| Formula | Symmetry | Case | Method | Remark | Result |
|---|---|---|---|---|---|
| FeN | I-4m2, no. 119 | under +2.4% of biaxial strain in the (001) plane | PBEsol | - | lattice constant a 3.032 Å; cell length c 4.046 Å |
| Pd2Zn (0 1 0) | Pnma, no. 62 | 6.3 Å film | revPBE | - | DOS near EF (about ±0.2 eV) 0.365 states/eV per atom |
| HfZrNbN3 | P3m1 | (11-20) surface, 4.8 Å film | PBEsol | - | surface formation energy 2.82 J/m^2 |
| Cs2SnCl3I3 | Fmm2, no. 42 | - | PBE | doubtful | average high-frequency dielectric constant 3.414; orientationally averaged refractive index in the long-wavelength limit 1.848 |
| Sr2Br2ClI | P3m1, no. 156 | - | LDA | - | calculated band-gap energy 2.88 eV |
| MgSiN2 (11-20) | R3m, no. 160 | 4.6 Å film | PBEsol | - | conduction band minimum below the vacuum level 3.78 eV |
| CaC2-type BaO2 | - | Sr replacing Ba, 1 in 8 | PBE | - | ΔE_sub 0.20 eV |
| GeSb2Se4 | R3m, no. 160 | sheet, 1 layer | rev-vdW-DF2 | - | avg. NN distance rNN 2.777 Å; height difference Δz between the highest and lowest atoms 10.53 Å; lattice constant a 3.981 Å |
| LiFeAs (1 0 0) | P4/nmm, no. 129 | 9.3 Å film | PBE | doubtful | DOS near EF (about ±0.2 eV) 0.962 states/eV per atom |
| Ga2AlAs3 | P3m1 | (11-20) surface, 10.2 Å film | LDA | - | conduction band minimum below the vacuum level 4.34 eV |
| ThPt2 | Fd-3m, no. 227 | - | r2SCAN | - | DOS near EF (about ±0.4 eV) 0.689 states/eV per atom |
| NaGeNO (1 0 0) | Pca2_1, no. 29 | 11.2 Å film | PBEsol | - | surface formation energy 1.09 J/m^2 |